Calculated properties

formula & symmetry & case & theory & remark & result \\
\hline
TiZrN & Pmmn & (010) facet, 10.3 Å thick & HSE06 & - & electronic density of states near the Fermi level (within about 0.2 eV) 0.526 states/eV per atom \\
Ir$_2$O$_2$F$_3$ & - & (001) thin film, film thickness ~11 Å, plane indexed on the ordered lattice, Br replacing the outermost F atoms & GAM & doubtful: the cells may be in different spin or electronic states, so their differences needn't come from the stated change & electronic density of states near the Fermi level (within about 0.2 eV) 0.475 states/eV per atom \\
Fe$_3$RuY$_2$ & P6$_3$/mmc & (10$\bar{1}$0) facet, 13.1 Å thick & HSEsol & - & electronic density of states near the Fermi level (within about 0.2 eV) 0.457 states/eV per atom; spin polarization around the Fermi energy -23.39 %; largest atomic spin magnetic moment 3.143 Bohr magnetons \\
GaCoZr$_2$ & P2$_1$/m & (010) facet, 11.3 Å thick & GGA-PBEsol & - & electronic density of states near the Fermi level (within about 0.2 eV) 0.935 states/eV per atom \\
AuCu & I41/amd & (110) surface, 12.0 Å film & HSE06 & - & electronic density of states near the Fermi level (within about 0.2 eV) 0.215 states/eV per atom \\
InAgAu & P4/nmm & - & LDA & - & electronic density of states near the Fermi level (within about 0.2 eV) 0.334 states/eV per atom \\
Cu$_3$NiPt & Imm2 & (110) facet, 6.3 Å thick & GGA-PBEsol & - & electronic density of states near the Fermi level (within about 0.2 eV) 0.925 states/eV per atom \\
PtV2Se6 & C2/m & sheet, 1 layer & r²SCAN+D3(BJ) & - & electronic density of states near the Fermi level (within about 0.2 eV) 0.276 states/eV per atom; spin polarization around the Fermi energy 50.22 %; largest atomic spin magnetic moment 1.356 Bohr magnetons \\
FeV$_3$Nb$_2$ & P6$_3$/mmc & (10$\bar{1}$0) facet, 12.9 Å thick & r²SCAN+rVV10 & - & electronic density of states near the Fermi level (within about 0.2 eV) 1.186 states/eV per atom \\
VO & P4/nmm & (001) facet, 13.4 Å thick & PBEsol+U & - & electronic density of states near the Fermi level (within about 0.2 eV) 0.219 states/eV per atom; spin polarization around the Fermi energy 71.99 %; largest atomic spin magnetic moment 2.360 Bohr magnetons \\
BiNi$_2$S & Pmma & - & r²SCAN+rVV10 & - & electronic density of states near the Fermi level (within about 0.2 eV) 0.552 states/eV per atom \\
L12 Cu$_3$Ag & Pm$\bar{3}$m & (111) facet, 6.4 Å thick & HSE06 & doubtful: the k-mesh, or the interpolation on it, may be too coarse & electronic density of states near the Fermi level (within about 0.2 eV) 0.373 states/eV per atom \\
Ca2Au3Zn6 & P-62m & (10-10) surface, 13.2 Å film & r²SCAN & doubtful & electronic density of states near the Fermi level (within about 0.2 eV) 0.355 states/eV per atom \\
Nb$_2$HfN & P4/nmm & - & r²SCAN & - & electronic density of states near the Fermi level (within about 0.2 eV) 0.767 states/eV per atom \\
ZrHfO & P3m1 & (11$\bar{2}$0) facet, 6.5 Å thick & HSE06 & - & electronic density of states near the Fermi level (within about 0.2 eV) 0.399 states/eV per atom \\
WTi$_4$ & P2$_1$/m & (001) facet, 20.7 Å thick & HSE06 & - & electronic density of states near the Fermi level (within about 0.2 eV) 0.750 states/eV per atom \\
RuCa$_2$Si$_2$ & C2/m & (010) facet, 4.3 Å thick & r²SCAN & - & electronic density of states near the Fermi level (within about 0.2 eV) 0.661 states/eV per atom \\
Al$_3$RuTi$_2$ & P6$_3$/mmc & (10$\bar{1}$0) facet, 4.4 Å thick & r²SCAN & - & electronic density of states near the Fermi level (within about 0.2 eV) 1.217 states/eV per atom \\
Sn$_4$Co & P4/nbm & - & r²SCAN+rVV10 & - & electronic density of states near the Fermi level (within about 0.2 eV) 0.396 states/eV per atom \\
Al$_2$Sc & P6/mmm & (11$\bar{2}$0) facet, 8.9 Å thick & GGA-PBEsol & - & electronic density of states near the Fermi level (within about 0.2 eV) 0.612 states/eV per atom \\
Sn$_6$Ru$_4$Gd & I$\bar{4}$2m & (100) facet, 10.2 Å thick & GGA-PBEsol & - & electronic density of states near the Fermi level (within about 0.2 eV) 0.674 states/eV per atom; spin polarization around the Fermi energy -7.01 %; largest atomic spin magnetic moment 6.976 Bohr magnetons \\
Al$_7$Ti$_3$ & C2/m & - & HSE06 & - & electronic density of states near the Fermi level (within about 0.2 eV) 0.355 states/eV per atom \\
Ni$_3$PdCo$_4$ & C2/m & (010) facet, 5.0 Å thick & r²SCAN & - & electronic density of states near the Fermi level (within about 0.2 eV) 0.825 states/eV per atom; spin polarization around the Fermi energy -62.99 %; largest atomic spin magnetic moment 2.152 Bohr magnetons \\
Cr$_2$MoW$_3$ & P4/mmm & (101) facet, 8.7 Å thick & r²SCAN & - & electronic density of states near the Fermi level (within about 0.2 eV) 0.894 states/eV per atom \\
RuMgO$_4$ & P2$_1$/c & (001) facet, 7.5 Å thick & r²SCAN & - & electronic density of states near the Fermi level (within about 0.2 eV) 0.799 states/eV per atom \\
Zn$_4$Rh$_5$Mg & P4/mmm & (110) facet, 8.5 Å thick & HSE06 & doubtful & electronic density of states near the Fermi level (within about 0.2 eV) 0.359 states/eV per atom \\
AuPtScMg & F$\bar{4}$3m & (110) facet, 6.9 Å thick & r²SCAN+SOC & - & electronic density of states near the Fermi level (within about 0.2 eV) 0.561 states/eV per atom \\
AgZn4 & C2/m & - & vdW-DF-cx & - & electronic density of states near the Fermi level (within about 0.2 eV) 0.282 states/eV per atom \\
GaY$_2$Te & Cmcm & (001) facet, 6.2 Å thick & r²SCAN & - & electronic density of states near the Fermi level (within about 0.2 eV) 1.055 states/eV per atom \\
Sc4FeCo3 & I4/mmm & (100) surface, 8.7 Å film & r²SCAN & - & electronic density of states near the Fermi level (within about 0.2 eV) 0.658 states/eV per atom; largest atomic spin magnetic moment 2.635 Bohr magnetons \\
VNbSb$_4$ & Cm & (010) facet, 3.6 Å thick & r²SCAN & - & electronic density of states near the Fermi level (within about 0.2 eV) 0.472 states/eV per atom; spin polarization around the Fermi energy -10.02 %; largest atomic spin magnetic moment 2.152 Bohr magnetons \\
Ga$_4$Ag$_5$ & I4/mmm & - & r²SCAN & - & electronic density of states near the Fermi level (within about 0.2 eV) 0.287 states/eV per atom \\